When FeIr2Al3 in P4/mmm, No. 123 is calculated with BLYP, the magnetic moment is 0.00 μB/atom.